Calculated properties

crystal & symmetry & method & result \\
\hline
Cd4 S1 Se5 Zn2 & P3m1 & PBEsol & elastic constant C13 39.84 GPa; elastic constant C33 101.7 GPa; elastic constant C44 14.82 GPa; Poisson's ratio (Hill average) 0.356; longitudinal speed of sound in a polycrystal 3.834 km/s; transverse speed of sound in a polycrystal 1.812 km/s \\
H2 Pd1 Sr1 & R$\bar{3}$m & PBEsol & elastic constant C13 28.81 GPa; elastic constant C33 53.15 GPa; elastic constant C44 7.80 GPa; Poisson's ratio (Hill average) 0.363; longitudinal speed of sound in a polycrystal 3.360 km/s; transverse speed of sound in a polycrystal 1.558 km/s \\
H2 I1 Lu1 & R$\bar{3}$m & rVV10 & elastic constant C13 9.34 GPa; elastic constant C33 54.39 GPa; elastic constant C44 8.64 GPa; Poisson's ratio (Hill average) 0.270 \\
CaYPt2 & P4/mmm & PBEsol & elastic constant C13 64.61 GPa; elastic constant C33 129.5 GPa; elastic constant C44 39.36 GPa; Poisson's ratio (Hill average) 0.314; longitudinal speed of sound in a polycrystal 3.662 km/s; transverse speed of sound in a polycrystal 1.907 km/s \\
H6 K2 Zr1 & P$\bar{6}$2m & HSE06 & elastic constant C13 11.10 GPa; elastic constant C33 122.2 GPa; elastic constant C44 17.66 GPa; Poisson's ratio (Hill average) 0.238; longitudinal speed of sound in a polycrystal 5.290 km/s; transverse speed of sound in a polycrystal 3.101 km/s \\
Hf1 S4 Sn1 & I$\bar{4}$ & PBEsol & elastic constant C13 13.69 GPa; elastic constant C33 28.70 GPa; elastic constant C44 10.69 GPa; Poisson's ratio (Hill average) 0.246; longitudinal speed of sound in a polycrystal 2.163 km/s; transverse speed of sound in a polycrystal 1.256 km/s \\
BiInS2 & R3m & PBEsol & elastic constant C13 22.67 GPa; elastic constant C33 49.55 GPa; elastic constant C44 12.90 GPa; Poisson's ratio (Hill average) 0.311; longitudinal speed of sound in a polycrystal 2.952 km/s; transverse speed of sound in a polycrystal 1.546 km/s \\
Co4 Ge2 Mn3 & P$\bar{3}$m1 & r2SCAN & elastic constant C13 65.24 GPa; elastic constant C33 339.8 GPa; elastic constant C44 77.40 GPa; largest spin moment on one atom 3.408 μB; Poisson's ratio (Hill average) 0.254; longitudinal speed of sound in a polycrystal 5.422 km/s \\
BaMgAu2 & R-3m & HSE06 & elastic constant C13 24.82 GPa; elastic constant C33 58.92 GPa; elastic constant C44 16.31 GPa; Poisson's ratio (Hill average) 0.303; longitudinal speed of sound in a polycrystal 2.877 km/s; transverse speed of sound in a polycrystal 1.531 km/s \\
MgPt2Al & P4/mmm & HSE06 & elastic constant C13 123.3 GPa; elastic constant C33 228.1 GPa; elastic constant C44 81.63 GPa; Poisson's ratio (Hill average) 0.303; longitudinal speed of sound in a polycrystal 4.541 km/s; transverse speed of sound in a polycrystal 2.415 km/s \\
Ag2 B1 In1 Se4 & I$\bar{4}$ & PBEsol & elastic constant C13 57.37 GPa; elastic constant C33 79.07 GPa; elastic constant C44 15.62 GPa; Poisson's ratio (Hill average) 0.387; longitudinal speed of sound in a polycrystal 3.820 km/s; transverse speed of sound in a polycrystal 1.640 km/s \\
AuPd2In & P4/mmm & PBEsol & elastic constant C13 144.9 GPa; elastic constant C33 221.9 GPa; elastic constant C44 86.60 GPa; Poisson's ratio (Hill average) 0.333; longitudinal speed of sound in a polycrystal 4.335 km/s; transverse speed of sound in a polycrystal 2.167 km/s \\